Calculations on a freestanding sheet of W2TaS5Se with PBE (remark: doubtful) yield an electron work function of 5.44 eV.
Calculations on a freestanding sheet of TiSnSSe3 (uniaxial strain of +2% parallel to the shortest primitive vector) with HSE06 yield an electron work function of 6.13 eV.
With PBE, we obtain for a freestanding sheet of GaSbTe3 an electron work function of 5.01 eV.
With PBE, we obtain for a freestanding sheet of Hf2SSe2Te (biaxial in-plane strain ε = +1.6%) an electron work function of 4.89 eV.
With PBE, we obtain for a freestanding sheet of tungsten telluride (uniaxial strain εyy = +3%, y in-plane and ⊥ shortest lattice vector) an electron work function of 4.27 eV.
With PBE+D3, we obtain for a freestanding sheet of In2STe2 (remark: doubtful) an electron work function of 5.65 eV.
With PBE, we obtain for a sheet of ZrSnSe4 (+2% uniaxial strain in its plane, at right angles to a shortest lattice vector, other dimensions held) an electron work function of 5.84 eV.
Calculations on a freestanding sheet of MoReS4 (biaxial in-plane strain ε = -1.5%) with LDA yield an electron work function of 4.69 eV.
Calculations on a freestanding sheet of GeBi2S4 with PBEsol (remark: doubtful) yield an electron work function of 5.98 eV.
Calculations on a freestanding sheet of Re2SSe3 with r2SCAN (remark: doubtful) yield an electron work function of 4.28 eV.
Calculations on a freestanding sheet of YInNb2S4Se4 with PBE (remark: doubtful) yield an electron work function of 5.44 eV.
With r2SCAN, we obtain for a freestanding sheet of WZrS4 an electron work function of 5.41 eV.
With PBE, we obtain for a freestanding sheet of Zr2Pt2Te3Se5 (remark: doubtful) an electron work function of 4.66 eV.
Calculations on a freestanding sheet of ScTe3 with r2SCAN (remark: doubtful) yield an electron work function of 5.22 eV.
With PBEsol, we obtain for a freestanding sheet of PdTaNbS6 (biaxial in-plane strain ε = +2%) an electron work function of 5.62 eV.
With AM05, we obtain for a freestanding sheet of GaSbSe3 (at the lattice parameters of InSbSe3) (remark: doubtful) an electron work function of 5.38 eV.
With r²SCAN+SOC, we obtain for a freestanding sheet of WSeTe (at the lattice parameters of ZrSeTe) (remark: doubtful) an electron work function of 5.21 eV.
Calculations on a freestanding sheet of TiSSe (biaxial in-plane strain ε = -2.4%) with LDA (remark: doubtful) yield an electron work function of 5.61 eV.
With PBEsol, we obtain for a sheet of AuGaSeTe (remark: doubtful) an electron work function of 5.21 eV.
With r2SCAN, we obtain for a freestanding sheet of TiSeTe (remark: doubtful) an electron work function of 4.95 eV.
Calculations on a freestanding sheet of CuSnO2 with r²SCAN+D3(BJ) (remark: doubtful) yield an electron work function of 4.87 eV.
Calculations on a freestanding sheet of TaMoSe3Te (biaxial in-plane strain ε = +1%) with r2SCAN (remark: doubtful) yield an electron work function of 5.57 eV.
Calculations on a freestanding sheet of Fe2AsCl with vdW-DF-cx (remark: doubtful) yield an electron work function of 5.32 eV.
Calculations on a freestanding sheet of chromium diselenide (uniaxial strain εyy = +4%, y in-plane and ⊥ shortest lattice vector) with r2SCAN yield an electron work function of 6.13 eV.
Calculations on a freestanding sheet of MoVS4 with PBE yield an electron work function of 5.33 eV.
Calculations on a freestanding sheet of nickel monoxide with PBEsol yield an electron work function of 4.94 eV.
With r2SCAN, we obtain for a freestanding sheet of Hf2TaS2Se4 an electron work function of 5.05 eV.
Calculations on a sheet of HfTaSe4 (-1.5% biaxial strain in its plane) with PBEsol+SOC yield an electron work function of 4.88 eV.
Calculations on a freestanding sheet of VSnS4 with PBEsol yield an electron work function of 5.92 eV.
With revPBE, we obtain for a freestanding sheet of NiSBr an electron work function of 5.32 eV.
With PBE, we obtain for a sheet of TiSnSe4 (+2% biaxial strain in its plane) an electron work function of 5.90 eV.
With PBEsol, we obtain for a freestanding sheet of Hf2TiSe6 (uniaxial strain of +2% parallel to the shortest primitive vector) (remark: doubtful) an electron work function of 5.30 eV.